First-principles data

strontium gold copper germanide (SrAuCuGe₂) (I4̄m2) (+2.25% biaxial strain parallel to (001), zero out-of-plane strain) was studied in HSE12, where its calculated energy band gap equals 0.00 eV.
calcium rhodium silicide (CaRhSi₃) (I4mm) (constrained to the CaRhGe₃ lattice) was studied in rSCAN, where its density of electronic states g(E) within roughly 0.2 eV on either side of the Fermi level equals 0.380 states/eV per atom.